Within ωB97M-V/SMD//B3LYP-D4, the aqueous oxidation of the Si-Si bond of Si(SiH3)(PH2)(OH)-SiH3 (a cluster model of silicon with phosphorus) by HO2⁻ (3 further explicit waters, etchant at 1 mol/L, multistep oxidation) (remark: this method missed its lab check) is found to have an electronic energy of the reactant complex relative to the separated reactants of -72.9 kJ/mol, an electronic energy of the first transition state relative to the separated reactants (Si-O forms) of -48.3 kJ/mol, an electronic energy of the intermediate relative to the separated reactants (adduct) of -72.7 kJ/mol, an electronic energy of the second transition state relative to the separated reactants (Si-O forms, Si-Si breaks, O-O breaks and H transfer) of -45.3 kJ/mol and an electronic energy of the product complex relative to the separated reactants of -599.0 kJ/mol. Within ωB97M-V/SMD//B3LYP-D4, the breaking of the silicon-silicon bond in SiH(SiH3)2-SiH3 (a molecular model of silicon) by the OH⁻ ion in water (3 further explicit waters, etchant at 1 mol/L, associative path) (remark: this method missed its lab check) is found to have an electronic energy of the reactant complex relative to the separated reactants of -20.1 kJ/mol, an electronic energy of the first transition state relative to the separated reactants (Si-O forms) of -20.6 kJ/mol, an electronic energy of the first intermediate relative to the separated reactants (adduct) of -32.9 kJ/mol, an electronic energy of the second transition state relative to the separated reactants (Si-Si breaks) of 1.4 kJ/mol, an electronic energy of the second intermediate relative to the separated reactants (with the bond broken and a new group on the center) of -12.4 kJ/mol and an electronic energy of the third transition state relative to the separated reactants (H transfer) of -6.8 kJ/mol. Si–N bond cleavage by aqueous OH⁻ in the silicon nitride cluster model Si(NH2)3-NH2 (3 further explicit waters, etchant at 1 mol/L, associative path) was studied in ωB97M-V/SMD//B3LYP-D4 (remark: this method missed its lab check), where its electronic energy of the reactant complex relative to the separated reactants equals -35.3 kJ/mol, its electronic energy of the first transition state relative to the separated reactants (Si-O forms) equals -1.3 kJ/mol, its electronic energy of the first intermediate relative to the separated reactants (adduct) equals -38.1 kJ/mol, its electronic energy of the second transition state relative to the separated reactants (H transfer) equals -29.9 kJ/mol, its electronic energy of the second intermediate relative to the separated reactants (adduct) equals -54.4 kJ/mol and its electronic energy of the third transition state relative to the separated reactants (Si-N breaks and H transfer) equals -52.5 kJ/mol. HF2⁻-mediated Si–O bond scission in the SiO2 model cluster Si(OSiH3)2Cl-OSiH3 in water (3 further explicit waters, etchant at 1 mol/L, associative path) was studied in ωB97M-V/SMD//B3LYP-D4 (remark: this method missed its lab check), where its electronic energy of the reactant complex relative to the separated reactants equals -35.1 kJ/mol, its electronic energy of the first transition state relative to the separated reactants (Si-F forms) equals -38.2 kJ/mol, its electronic energy of the first intermediate relative to the separated reactants (adduct) equals -63.0 kJ/mol, its electronic energy of the second transition state relative to the separated reactants (H transfer) equals -34.2 kJ/mol, its electronic energy of the second intermediate relative to the separated reactants (adduct) equals -32.0 kJ/mol and its electronic energy of the third transition state relative to the separated reactants (Si-O breaks) equals -24.9 kJ/mol. Within ωB97M-V/SMD//B3LYP-D4, the aqueous cleavage of the Si-O bond of Si(OSiH3)3-OH (a cluster model of SiO2) by OH⁻ (3 further explicit waters, etchant at 1 mol/L, associative path) (remark: this method missed its lab check) is found to have an electronic energy of the reactant complex relative to the separated reactants of -94.0 kJ/mol, an electronic energy of the first transition state relative to the separated reactants (Si-O forms and 2 H transfers) of -33.3 kJ/mol, an electronic energy of the intermediate relative to the separated reactants (adduct) of -98.1 kJ/mol, an electronic energy of the second transition state relative to the separated reactants (Si-O breaks and 2 H transfers) of -32.3 kJ/mol and an electronic energy of the product complex relative to the separated reactants of -92.7 kJ/mol. Within ωB97M-V/SMD//B3LYP-D4, the wet-etch step in which H2SO4 in water breaks the Si-O bond of the SiO2 cluster model Si(OSiH3)3-OH (3 further explicit waters, etchant at 1 mol/L, its parts already together, associative path) (remark: this method missed its lab check) is found to have an electronic energy of the reactant complex relative to the separated reactants of -50.0 kJ/mol, an electronic energy of the first transition state relative to the separated reactants (Si-O forms and H transfer) of -0.3 kJ/mol, an electronic energy of the intermediate relative to the separated reactants (adduct) of -9.7 kJ/mol, an electronic energy of the second transition state relative to the separated reactants (Si-O breaks and H transfer) of -7.2 kJ/mol and an electronic energy of the product complex relative to the separated reactants of -47.9 kJ/mol. Within ωB97M-V/SMD//B3LYP-D4, OH⁻-mediated Ge–Te bond scission in the GeTe model cluster GeH2(OH)-TeGeH3 in water (3 further explicit waters, etchant at 1 mol/L, direct path with no adduct) (remark: this method missed its lab check) is found to have an electronic energy of the reactant complex relative to the separated reactants of -58.5 kJ/mol, an electronic energy of the transition state relative to the separated reactants (Ge-O forms and Ge-Te breaks) of -22.4 kJ/mol and an electronic energy of the product complex relative to the separated reactants of -105.2 kJ/mol. Within ωB97M-V/SMD//B3LYP-D4, aqueous-phase Ge–H bond cleavage by H2O in a GeH(GeH3)2–H cluster representing germanium (2 further explicit waters, in pure water, direct path with no adduct) (remark: this method missed its lab check) is found to have an electronic energy of the reactant complex relative to the separated reactants of -22.7 kJ/mol, an electronic energy of the transition state relative to the separated reactants (Ge-O forms, Ge-H breaks and H transfer) of 166.3 kJ/mol and an electronic energy of the product complex relative to the separated reactants of 1.3 kJ/mol. Within ωB97M-V/SMD//B3LYP-D4, the aqueous cleavage of the Si-N bond of Si(NH2)3-NHCH3 (a cluster model of SiCN) by acid hydrolysis with H3O⁺ (3 further explicit waters, etchant at 1 mol/L, associative path) (remark: this method missed its lab check) is found to have an electronic energy of the reactant complex relative to the separated reactants of -106.1 kJ/mol, an electronic energy of the first transition state relative to the separated reactants (Si-O forms) of -93.9 kJ/mol, an electronic energy of the first intermediate relative to the separated reactants (adduct) of -111.7 kJ/mol, an electronic energy of the second transition state relative to the separated reactants (3 H transfers) of -93.9 kJ/mol, an electronic energy of the second intermediate relative to the separated reactants (adduct) of -185.6 kJ/mol and an electronic energy of the third transition state relative to the separated reactants (Si-N breaks) of -130.4 kJ/mol. OH⁻-mediated Ge–Sn bond scission in the GeSn model cluster GeH2(OH)-SnH3 in water (3 further explicit waters, etchant at 1 mol/L, direct path with no adduct) was studied in ωB97M-V/SMD//B3LYP-D4 (remark: this method missed its lab check), where its electronic energy of the reactant complex relative to the separated reactants equals -47.2 kJ/mol, its electronic energy of the first transition state relative to the separated reactants (Ge-O forms, Ge-Sn breaks and H transfer) equals 11.3 kJ/mol, its electronic energy of the intermediate relative to the separated reactants (with the bond broken and a new group on the center) equals -49.7 kJ/mol, its electronic energy of the second transition state relative to the separated reactants (H transfer) equals 27.0 kJ/mol and its electronic energy of the product complex relative to the separated reactants equals -32.0 kJ/mol. Within ωB97M-V/SMD//B3LYP-D4, the aqueous cleavage of the Si-O bond of Si(OH)2F-OSi(OH)3 (a cluster model of SiO2) by OH⁻ (3 further explicit waters, etchant at 1 mol/L, associative path) (remark: this method missed its lab check) is found to have an electronic energy of the reactant complex relative to the separated reactants of -128.7 kJ/mol, an electronic energy of the first transition state relative to the separated reactants (Si-O forms and H transfer) of -98.9 kJ/mol, an electronic energy of the intermediate relative to the separated reactants (adduct) of -132.4 kJ/mol, an electronic energy of the second transition state relative to the separated reactants (Si-O breaks) of -93.0 kJ/mol and an electronic energy of the product complex relative to the separated reactants of -111.1 kJ/mol. Within ωB97M-V/SMD//B3LYP-D4, the wet-etch step in which HF in water breaks the Si-Ge bond of the SiGe cluster model SiH2(OH)-Ge(SiH3)3 (3 further explicit waters, etchant at 1 mol/L, associative path) (remark: this method missed its lab check) is found to have an electronic energy of the reactant complex relative to the separated reactants of -35.7 kJ/mol, an electronic energy of the first transition state relative to the separated reactants (Si-F forms and 2 H transfers) of -10.7 kJ/mol, an electronic energy of the first intermediate relative to the separated reactants (adduct) of -19.4 kJ/mol, an electronic energy of the second intermediate relative to the separated reactants (with the bond broken and a new group on the center) of -31.6 kJ/mol, an electronic energy of the third transition state relative to the separated reactants (H transfer) of -21.9 kJ/mol and an electronic energy of the product complex relative to the separated reactants of -123.9 kJ/mol. the aqueous-phase hydrolysis of the Ge-O linkage by H3O⁺ in the GeH2(SiH3)-OH cluster representing SiGe (3 further explicit waters, etchant at 1 mol/L, associative path) was studied in ωB97M-V/SMD//B3LYP-D4 (remark: this method missed its lab check), where its electronic energy of the reactant complex relative to the separated reactants equals -42.1 kJ/mol, its electronic energy of the first transition state relative to the separated reactants (Ge-O forms and H transfer) equals -26.0 kJ/mol, its electronic energy of the intermediate relative to the separated reactants (adduct) equals -43.2 kJ/mol and its electronic energy of the product complex relative to the separated reactants equals -41.5 kJ/mol. Within ωB97M-V/SMD//B3LYP-D4, the aqueous cleavage of the Si-O bond of Si(SiH3)3-OH (a cluster model of silicon) by F⁻ (3 further explicit waters, etchant at 1 mol/L, associative path) (remark: this method missed its lab check) is found to have an electronic energy of the reactant complex relative to the separated reactants of -46.9 kJ/mol, an electronic energy of the first transition state relative to the separated reactants (Si-F forms) of -27.2 kJ/mol, an electronic energy of the intermediate relative to the separated reactants (adduct) of -34.8 kJ/mol, an electronic energy of the second transition state relative to the separated reactants (Si-O breaks and 2 H transfers) of 19.7 kJ/mol and an electronic energy of the product complex relative to the separated reactants of -33.5 kJ/mol. the attack of HF2⁻ on Si(CH2SiH3)2(OH)-CH2SiH3 (a cluster representing SiC or SiCO) with Si–C cleavage in water (3 further explicit waters, etchant at 1 mol/L, associative path) was studied in ωB97M-V/SMD//B3LYP-D4 (remark: this method missed its lab check), where its electronic energy of the reactant complex relative to the separated reactants equals -39.5 kJ/mol, its electronic energy of the first transition state relative to the separated reactants (Si-F forms) equals 10.6 kJ/mol, its electronic energy of the intermediate relative to the separated reactants (adduct) equals -3.0 kJ/mol, its electronic energy of the second transition state relative to the separated reactants (Si-C breaks and H transfer) equals 99.3 kJ/mol and its electronic energy of the product complex relative to the separated reactants equals -135.0 kJ/mol. the aqueous cleavage of the Hf-N bond of Hf(NH2)3-NHHf(NH2)3 (a cluster model of a nitrogen-rich nitride of Hf) by HF with H3O⁺ (3 further explicit waters, etchant at 1 mol/L, its parts already together, a path on which the metal first binds the new group) was studied in ωB97M-V/SMD//B3LYP-D4 (remark: this method missed its lab check; includes the metal's uptake of water; the metal may hold too few waters; forms with a further bridge, which can be much lower, were left out), where its electronic energy of the reactant complex relative to the separated reactants equals -731.2 kJ/mol, its electronic energy of the first transition state relative to the separated reactants (Hf-F forms) equals -710.5 kJ/mol, its electronic energy of the intermediate relative to the separated reactants (with the bond whole and a new group other than water on the metal) equals -798.1 kJ/mol, its electronic energy of the second transition state relative to the separated reactants (Hf-N breaks) equals -739.5 kJ/mol and its electronic energy of the product complex relative to the separated reactants equals -774.9 kJ/mol. the aqueous cleavage of the Si-O bond of Si(CH3)-O at a corner of the cage Si4O6, whose other corners bear H (a cluster model of a low-k organosilicate) by HF (3 further explicit waters, etchant at 1 mol/L, associative path) was studied in ωB97M-V/SMD//B3LYP-D4 (remark: this method missed its lab check), where its electronic energy of the reactant complex relative to the separated reactants equals -20.8 kJ/mol, its electronic energy of the first transition state relative to the separated reactants (Si-F forms and H transfer) equals 3.2 kJ/mol, its electronic energy of the intermediate relative to the separated reactants (adduct) equals -10.0 kJ/mol, its electronic energy of the second transition state relative to the separated reactants (Si-O breaks and 2 H transfers) equals -2.4 kJ/mol and its electronic energy of the product complex relative to the separated reactants equals -96.7 kJ/mol. Within ωB97M-V/SMD//B3LYP-D4, the cleavage of the Si–H bond in the SiGe cluster model Si(GeH3)(SiH3)2–H by HF in aqueous solution (3 further explicit waters, etchant at 1 mol/L, associative path) (remark: this method missed its lab check) is found to have an electronic energy of the reactant complex relative to the separated reactants of -21.4 kJ/mol, an electronic energy of the first transition state relative to the separated reactants (Si-F forms and 2 H transfers) of 31.3 kJ/mol, an electronic energy of the intermediate relative to the separated reactants (adduct) of 28.3 kJ/mol, an electronic energy of the second transition state relative to the separated reactants (Si-H breaks and H transfer) of 47.0 kJ/mol and an electronic energy of the product complex relative to the separated reactants of -53.4 kJ/mol. the aqueous cleavage of the Si-H bond of Si(SiH3)3-H (a cluster model of silicon) by H2F3⁻ (3 further explicit waters, etchant at 1 mol/L, associative path) was studied in ωB97M-V/SMD//B3LYP-D4 (remark: this method missed its lab check), where its electronic energy of the reactant complex relative to the separated reactants equals -21.7 kJ/mol, its electronic energy of the first transition state relative to the separated reactants (Si-F forms and 3 H transfers) equals 27.0 kJ/mol, its electronic energy of the intermediate relative to the separated reactants (adduct) equals 11.6 kJ/mol, its electronic energy of the second transition state relative to the separated reactants (Si-H breaks and H transfer) equals 36.7 kJ/mol and its electronic energy of the product complex relative to the separated reactants equals -61.1 kJ/mol. the aqueous oxidation of the Si-Si bond of SiH(OSiH3)2-SiH3 (a cluster model of silicon's native oxide) by peracetic acid (3 further explicit waters, etchant at 1 mol/L, multistep oxidation) was studied in ωB97M-V/SMD//B3LYP-D4 (remark: this method missed its lab check), where its electronic energy of the reactant complex relative to the separated reactants equals -36.5 kJ/mol, its electronic energy of the first transition state relative to the separated reactants (Si-O forms and 2 H transfers) equals 5.5 kJ/mol, its electronic energy of the intermediate relative to the separated reactants (adduct) equals -1.0 kJ/mol, its electronic energy of the second transition state relative to the separated reactants (Si-O forms, Si-Si breaks, O-O breaks and 2 H transfers) equals 19.4 kJ/mol and its electronic energy of the product complex relative to the separated reactants equals -602.3 kJ/mol. cleavage of the Si–C bond in Si(OH)2F-CH3, a molecular model of low-k organosilicate glass, by aqueous HF (3 further explicit waters, etchant at 1 mol/L, associative path) was studied in ωB97M-V/SMD//B3LYP-D4 (remark: this method missed its lab check), where its electronic energy of the reactant complex relative to the separated reactants equals -33.7 kJ/mol, its electronic energy of the first transition state relative to the separated reactants (Si-F forms and H transfer) equals -6.8 kJ/mol, its electronic energy of the intermediate relative to the separated reactants (adduct) equals -28.6 kJ/mol, its electronic energy of the second transition state relative to the separated reactants (Si-C breaks and 2 H transfers) equals 97.0 kJ/mol and its electronic energy of the product complex relative to the separated reactants equals -129.6 kJ/mol. Within ωB97M-V/SMD//B3LYP-D4, the aqueous oxidation of the Si-Si bond of SiH2(SiH3)-SiH3 (a cluster model of silicon) by ClO⁻ (3 further explicit waters, etchant at 1 mol/L, multistep oxidation) (remark: this method missed its lab check) is found to have an electronic energy of the reactant complex relative to the separated reactants of -28.6 kJ/mol, an electronic energy of the first transition state relative to the separated reactants (Si-O forms) of -10.0 kJ/mol, an electronic energy of the intermediate relative to the separated reactants (adduct) of -16.2 kJ/mol, an electronic energy of the second transition state relative to the separated reactants (Si-O forms, Si-Si breaks and O-Cl breaks) of -1.4 kJ/mol and an electronic energy of the product complex relative to the separated reactants of -520.7 kJ/mol. Ge–Ge oxidation in GeH(GeH3)2–GeH3 (Ge cluster model) by CH3CO3H(aq) (3 further explicit waters, etchant at 1 mol/L, one-step oxidation) was studied in ωB97M-V/SMD//B3LYP-D4 (remark: this method missed its lab check), where its electronic energy of the reactant complex relative to the separated reactants equals -36.7 kJ/mol and its electronic energy of the product complex relative to the separated reactants equals -388.5 kJ/mol. Within ωB97M-V/SMD//B3LYP-D4, the wet-etch step in which HF in water breaks the Sc-O bond of the Sc2O3 cluster model Sc(OH)F(H2O)-OSc(OH)2(H2O) (3 further explicit waters, etchant at 1 mol/L, a path on which the metal first binds the new group) (remark: this method missed its lab check; includes the metal's uptake of water; the metal may hold too few waters; forms with a further bridge, which can be much lower, were left out) is found to have an electronic energy of the reactant complex relative to the separated reactants of -159.0 kJ/mol, an electronic energy of the first transition state relative to the separated reactants (Sc-F forms) of -130.9 kJ/mol, an electronic energy of the intermediate relative to the separated reactants (with the bond whole and a new group other than water on the metal) of -190.7 kJ/mol, an electronic energy of the second transition state relative to the separated reactants (Sc-O breaks) of -147.2 kJ/mol and an electronic energy of the product complex relative to the separated reactants of -165.8 kJ/mol.